Simulation summary

1. (110)-oriented silicon in which every top surface atom carries one H atom, etch step (*Si)(*SiH)2Si• + ClF3(g) → (*Si)(*SiH)2SiF + ClF2(g) (the dangling bond taking F from ClF3), 1.25 nm² supercell: r2SCAN+rVV10 (remark: not checked against measurements; a structure isn't fully relaxed; other bonds change too) reaction energy ΔEr (free reactants → free products) -3.72 eV, E_des of the gaseous product 2.55 eV
2. (101)-oriented alpha-cristobalite SiO2 with 4.9 Q3 Si-OH surface sites per nm², band of the wag of CH2 bonded to two C (mixed with the bend of CH bonded to two C and Ru; the higher in wavenumber of 2 such; one mode per cell) at the reacting site after the step Ru(chd)(CO)3 → Ru(chd)(CO)2* + CO (chd = 1,3-cyclohexadiene), 1.6 nm² supercell: rev-vdW-DF2 (remark: not checked against measurements; the product may have lower forms) out-of-plane IR intensity per cell 0.0 km/mol
3. elementary step H2* + F* -> HF* + H* on the Si-terminated HfSi(210) surface (axes b < c < a): RPBE//rev-vdW-DF2 activation barrier from reactants adsorbed at infinite separation 1.71 eV
4. reaction Si2H6* → SiH3SiH2* + H* on Ir(211) precovered with 1.6 hfac per nm², 1.82 nm² cell, hfac: hexafluoroacetylacetonate: rev-vdW-DF2 (remark: not checked against measurements; it may split as it lands; a bond is so stretched that an adsorbate may be little more than its pieces) reaction energy relative to isolated adsorbed species, without coadsorbate interactions -2.63 eV
5. t-phase ZrO2 (P42/nmc) doped with 6.25% V (cation-site basis) and 3.12% N (anion-site basis), relaxed lattice parameters and positions (zero stress), one Zr30V2O62N2 SQS, no configurational averaging: HSE06 on r2SCAN+rVV10 geometries (remark: not checked against measurements) energy of the highest filled state with respect to the polar Pca2_1 phase's, with the anions as the alignment reference -0.03 eV, CBO with respect to the polar Pca21 phase, aligned at the anions 0.29 eV
6. aqueous cleavage of the Ge-Ge bond of Ge(OGeH3)2(GeH3)-GeH3 (a cluster model of germanium under its native oxide) by water, 3 additional explicit water molecules, pure water, associative mechanism: ωB97M-V/C-PCM//B3LYP-D4 (remark: this method missed its lab check) G_rel of the reactant complex (RC) at 25 °C, with the infinitely separated reactants set to zero 30.5 kJ mol⁻¹, Gibbs free energy at 25 °C of adduct intermediate Int1 referenced to the infinitely separated reactants 103.6 kJ mol⁻¹, G(TS2) − G(separated reactants) for the Ge–Ge bond-breaking step at 25 °C 142.0 kJ mol⁻¹, free energy of intermediate 2, with the bond cleaved and a new group on the centre, relative to the isolated reactants at 25 °C 146.4 kJ mol⁻¹, product-complex free energy at 25 °C, referenced to the free reactants 6.7 kJ mol⁻¹
7. Ga2O3 in the amorphous state, O atom (bonded to 3 Ga at 1.84 to 2.10 Å) (the lower in coupling of 2 such), quenched structure 7, no defects: r2SCAN with semicore states (remark: such values missed their lab check; a learned potential made the glass) C_Q(¹⁷O) 4.40 MHz
8. m-hafnium oxide, Sc dopant on a Hf site next to a W dopant on a Hf site, charge -1, spin 1, about C1 symmetry, nucleus: Hf with 7 O at 2.04 to 2.24 Å, 3.41 Å from the atom with the most spin: r2SCAN on HSE06 geometries (remark: hardly checked against measurements for such a metal; the isotropic part lacks core polarization) ¹⁷⁷Hf isotropic hyperfine parameter a_iso 5.52 MHz, dipolar ¹⁷⁷Hf hyperfine coupling constant T (A∥ = a_iso + 2T) 0.18 MHz